Simulation summary

| compound | symmetry | system | method | calculated energy band gap [eV] |
|---|---|---|---|---|
| trigonal Ti3S2Se2Te2 | P3m1 | - | vdW-DF | 0.00 |
| tetragonal MnRu4Pb3 | I4/mmm | - | HISS | 0.00 |
| monoclinic Pb2HgS2Cl2 | C2/m | biaxially strained by +3% in the (001) plane | SG4 | 2.08 |
| triclinic C10HgMn2O10 | P-1 | biaxially strained by +4.5% in the (010) plane | r2SCAN+rVV10 | 3.05 |
| monoclinic HgInAs | C2/m | in the unit cell of HgInSb | r2SCAN meta-GGA | 0.00 |
| Co2Mo2Si3Ge | P4mm | - | HSE06 hybrid DFT | 0.00 |
| Ga2AlBP3Sb | P3m1 | +1.5% biaxial strain in the (0001) plane, other dimensions held | r2SCAN meta-GGA | 0.00 |
| rhombohedral CaSbSe3 | R-3 | in the unit cell of CaSbS3 | HSE06+D3(BJ) | 1.88 |